Calculated properties

| formula | symmetry | case | method | remark | result |
|---|---|---|---|---|---|
| 4H-silicon carbide | P63mc | V_C–Cl_C complex, hh configuration (hexagonal C site + hexagonal C site), total magnetic moment 1 μB for q = 0 and 0 μB for q = -1 | HSE06 + one-dimensional multiphonon theory | such values missed their lab check badly, and real capture can be far faster | direct multiphonon capture cross-section at 300 K (electron capture at charge 0) 1.3e-14 cm²; direct multiphonon capture cross-section at 150 K (electron capture at charge 0) 2e-14 cm²; direct multiphonon capture cross-section at 450 K (electron capture at charge 0) 9.7e-15 cm²; direct multiphonon capture coefficient at 300 K (electron capture at charge 0) 2.6e-07 cm³/s; activation energy of the capture cross-section near 300 K (electron capture at charge 0) -0.02 eV |
| diamond cubic silicon | Fd-3m | Se_Si, total magnetic moment 0 μB for q = +2 and 1 μB for q = +1 | r2SCAN + one-dimensional multiphonon theory with HSE06 coupling | other routes probably dominate; such values missed their lab check badly, and real capture can be far faster | direct multiphonon capture cross-section at 300 K (hole capture at charge +1) 1.1e-22 cm² |
| monoclinic hafnia | - | H_i–La_Hf complex, overall spin moment 1 μB when the defect charge is -1, 0 μB when it is -2, metastable arrangement when it is -1 | r2SCAN + one-dimensional multiphonon theory with HSE06 coupling | one charge is never the lowest (negative U); the host also self-traps holes; from an extrapolated curve; other routes probably dominate; near or past the s-wave limit, so it only shows fast capture; depends on where the coupling is taken; such values missed their lab check badly, and real capture can be far faster | direct multiphonon capture cross-section at 300 K (hole capture at charge -2) 8.1e-14 cm² |
| IGZO | P2/m | H_i–F_i complex, ordered cations, spin moment of 2 μB in the +2 charge state and 1 μB in the +1 charge state | DD-r2SCAN + one-dimensional multiphonon theory with HSE06 coupling | the same atoms are lower as another defect; from an extrapolated curve; such values missed their lab check badly, and real capture can be far faster | direct multiphonon capture cross-section at 300 K (hole capture at charge +1) 3.7e-19 cm² |